RPBE//r2SCAN+rVV10 run on fluorine-terminated m-HfO2(-111) with a F surface density of 18.3 nm⁻², reaction Hf(PMe3)2* + 4 F* → Hf vacancy + HfF4(PMe3)2(g) at a top Hf atom (originally bonded to already come out onto the surface, 6.3 Å from its site, and has 6 F), restructured surface, 1.31 nm² supercell (remark: not checked against measurements; a state may be metastable; the surface has many rebuilt forms, and lower ones may exist; the surface is metastable, as it has a lower form) finished: etch product desorption energy = 0.97 eV
PBEsol on rescaled r2SCAN geometries run on Cu (copper) (space group Fm-3m), interstitial-substitutional C-P pair (P on the Cu site), 108-atom host supercell (remark: not checked against measurements; only an order of magnitude, with no vibrational entropy) finished: log10 of the equilibrium association constant K = [XY]/([X][Y]) in dilute solution at 100 °C (pair and free-solute concentrations per host atom) = 4.4, log10 of the equilibrium association constant K = [XY]/([X][Y]) in dilute solution at 400 °C (pair and free-solute concentrations per host atom) = 2.8
HSE06 run on Mg and Ti co-doped wurtzite AlN (4.17% and 4.17% of cation sites, respectively), zero pressure, one Al44Mg2Ti2N48 SQS (remark: this method missed its lab check) finished: calculated energy gap (counting any defect levels) = 4.45 eV
PBEsol on rescaled r2SCAN geometries run on TiSi2 (titanium disilicide) (space group Fddd), freestanding 1.07 nm (001) film, axes a, b, c in increasing length, film of 5 atomic layers with an ordered H adsorbate layer of 5.1 atoms per nm² on top, conduction along [100] at 300 K (remark: not checked against measurements; for the clean film: functionals differ widely on its moments) finished: ballistic conductance normalized to the clean-film value in the same crystallographic direction = 0.842
PBEsol run on YAu2Si2 (space group I4/mmm) (remark: not checked against measurements) finished: λ = 0.361, electron–phonon transport coupling parameter λtr for current along a = 0.388, transport electron-phonon coupling strength λtr for current along c = 0.351, ωln (log-averaged phonon frequency) = 12.8 meV
HISS run on an O vacancy near the interface of amorphous HfO2 on amorphous InGaZnO4, 0.7 Å into the amorphous HfO2 from interface 2, at a site bonded to 2 Hf + 1 Zn (remark: one site in one model; one charge is only metastable; a lower structure may be missing; the same calculation in HSE06 missed its lab check) finished: ε(+2/0) − E_VBM, a-InGaZnO4 = 4.29 eV
PBEsol ΔSCF on HSE06 geometries run on Si3N4/Al0.25Ga0.75N (polar faces), N atom (bonded to 3 Ga at 1.86 to 1.87 Å; 5.6 Å from the defect's centre; 0.8 Å into the Al0.25Ga0.75N from the interface at the N face (000-1) of Al0.25Ga0.75N) at an N vacancy (charge -1; 1.4 Å into the amorphous Si3N4 from the interface at the N face (000-1) of Al0.25Ga0.75N) in a stack (remark: atoms' shifts narrowly missed their lab check; one small model of the interface) finished: screening contribution to the N 1s core-level shift, referenced to the average inside the Al0.25Ga0.75N without the defect = -0.13 eV
HSE06 run on wurtzite ZnO alloyed with Be at 16.7% of the cation sites, zero pressure, one Zn40Be8O48 SQS (remark: not checked against measurements) finished: electromechanical coupling coefficient k_t² = 5.0 %
PBEsol ΔSCF on r2SCAN+rVV10 geometries run on hydroxylated bixbyite In2O3(111) substrate with 3.4 × 10¹⁴ bridging OH groups/cm², surface In atom (bonded to 5 O; 1.7 Å below the surface's top heavy atom; one of 3 alike) (remark: its calibration, in a metal, may not carry over) finished: vacuum-referenced In 3d5/2 core-level binding energy calibrated against one experimental peak = 448.70 eV
HISS run on vacant O site with 2 N occupying 2 adjacent O sites, near the amorphous HfO2/amorphous InGaZn4O7 interface, a-InGaZn4O7 side of interface 1, d = 0.6 Å (remark: one site in one model; a metastable level in HSE06; a nearby site is lower; a lower state of another sort isn't counted; includes a wider rearrangement of the stack; an unsure charge correction; the same calculation in HSE06 missed its lab check) finished: ε(+4/+3) − E_VBM, a-InGaZn4O7 = 1.92 eV
DLPNO-CCSD(T)/CBS//B3LYP-D4 plus ωB97M-V/SMD solvation run on aqueous-phase reaction between Si(OCH3)(OSiH3)3 and HF forming SiF(OCH3)(OSiH3)2 and SiH3(OH), non-ionized species at 1 mol·L⁻¹ in pure water, solvent not modeled explicitly (remark: checked against only a few measurements; the continuum hydrates HF too weakly) finished: ΔrG(25 °C) = -27.2 kJ mol⁻¹
scalar-relativistic Hartree-Fock run on an isolated pair of neutral S and K atoms, lowest electronic state found, head-on collision, by centre-of-mass energy (remark: not checked against measurements) finished: distance of closest approach at 1000 eV = 0.446 angstrom, distance of closest approach at 3000 eV = 0.2855 angstrom
transition-state theory on optB88-vdW//r2SCAN+rVV10 run on clean W(110) surface, reaction Hf(NMe2)4 → Hf(NMe2)3* + NMe2* (Hf(NMe2)4 = tetrakis(dimethylamido)hafnium) at a full inhibitor layer of isopropanol (bound by iPrOH → C3H7O* + ½ H2; 4.0 per nm²), less one molecule per cell,, A = 1.48 nm², P = 10 Pa (remark: not checked against measurements; a product has no bond to the surface, and might desorb; includes a rearrangement of the surface; the inhibitors move aside, over an unknown barrier; with estimated vibrations) finished: log10 of the site-normalized net reaction rate in s⁻¹ at 150 °C, with competing channels neglected = -18.2, log10 of the site-normalized net reaction rate in s⁻¹ at 250 °C, with competing channels neglected = -16.0, log10 of the site-normalized net reaction rate in s⁻¹ at 350 °C, with competing channels neglected = -14.6
LAK on r2SCAN geometries run on amorphous In-Ga oxide (In:Ga = 1:1), O atom (of those within 4 Å) whose 1s level changes most at interstitial H (charge -1) (remark: such values missed their lab check; a learned potential made the glass; some sites include a lasting rearrangement of the glass; most sites probably have a lower form) finished: absolute value of C_Q(¹⁷O), averaged over 16 sites = 3.69 MHz, smallest magnitude of C_Q = e²qQ/h for ¹⁷O among 16 sites = 1.56 MHz, unsigned ¹⁷O QCC (C_Q), max. over 16 sites = 5.51 MHz, spread (1 s.d.) in the absolute value of the nuclear quadrupole coupling constant C_Q of ¹⁷O among 16 sites = 1.19 MHz, mean absolute nuclear quadrupole coupling constant C_Q of oxygen-17 across the 5 sites bonded to 2 indium and 1 gallium neighbours = 3.93 MHz, mean absolute nuclear quadrupole coupling constant C_Q of oxygen-17 across the 6 sites bonded to 1 indium and 2 gallium neighbours = 4.57 MHz
HSE06 run on zincite (zinc monoxide), complex formed by copper incorporated on the zinc sublattice and a zinc monovacancy, charge -1, spin 1, about Cs symmetry, nucleus: Zn with 4 O at 1.95 to 2.02 Å, 3.26 Å from the atom with the most spin, mean of 2 alike (remark: the isotropic part lacks core polarization) finished: ⁶⁷Zn HFC tensor eigenvalue of least magnitude = -1.81 MHz, intermediate-magnitude principal value of the ⁶⁷Zn hyperfine tensor = -2.59 MHz, largest-magnitude principal value of the ⁶⁷Zn hyperfine tensor = -2.90 MHz
r2SCAN-D4/SMD//B3LYP-D4 with no outer waters run on anation of [Ru(H2O)6]³⁺ by HS⁻ in aqueous medium to yield [Ru(HS)(H2O)5]²⁺ and H2O, ligand, in any protonation state: sulfide (remark: the same calculation in ωB97M-V/SMD missed its lab check; the method's mean absolute error on like measurements is 8.8 log units) finished: log K for binding at 25 °C = 30.4